Simulation summary

W2MoSiC4 in P3m1, trigonal / GGA-PBEsol / bulk elastic modulus: 245 GPa
MgSnBi2 in I-42d, tetragonal / GGA-PBEsol / bulk elastic modulus: 33 GPa
calcium metatantalate (CaTa2O6) in C2/m, monoclinic / PET-OMAD-S (machine-learned potential) / bulk elastic modulus: 101 GPa
Y2Pd2Ge in Immm, orthorhombic / MACE-MPA-0 (machine-learned potential) / bulk elastic modulus: 90 GPa
ZrRuZnIn in F-43m, cubic / GGA-PBEsol / bulk elastic modulus: 149 GPa
Zr2Sn in I4/mmm / HISS / bulk elastic modulus: 118 GPa
HfZr4Au in P4/mmm, tetragonal / HSE / bulk elastic modulus: 106 GPa
Sb4Te4Se3S in P1, triclinic / GGA-PBEsol / bulk elastic modulus: 21 GPa
Y3ZnAl3Si2 in P-62m, hexagonal / GGA-PBEsol / bulk elastic modulus: 90 GPa
MgYCuAsP in Cm, monoclinic / MACE-MPA-0 (machine-learned potential) / bulk elastic modulus: 65 GPa
Co9NiIr2 in P-62m, hexagonal / GGA-PBEsol / bulk elastic modulus: 253 GPa
MgBi2F8 in C2/m, monoclinic / rVV10 / bulk elastic modulus: 76 GPa